CuCoS₂ (space group P2₁/m, monoclinic) by HSE06 hybrid DFT => calculated band-gap energy 1.28 eV
C₁₅H₁₈Br₃ClO₃ (space group C2, monoclinic) by r²SCAN+rVV10 => calculated band-gap energy 3.83 eV
SrMoON₂ (space group P1, triclinic) by HSE06 hybrid DFT => calculated band-gap energy 1.75 eV
ThCr2Si2 (space group I4/mmm) by r2SCAN meta-GGA => calculated band-gap energy 0.00 eV
Ba₄InBi (space group C2/c, monoclinic) by HSE06 hybrid DFT => calculated band-gap energy 0.00 eV
Mg₂CrTa₂O₈ (space group P-1, triclinic) by HSE06 hybrid DFT => calculated band-gap energy 2.82 eV
Li₅MnN₄ (space group Pmmn, orthorhombic) by r2SCAN meta-GGA => calculated band-gap energy 1.19 eV
CaBi₂SnO₆ (space group R3, rhombohedral) by HSE06 hybrid DFT => calculated band-gap energy 4.23 eV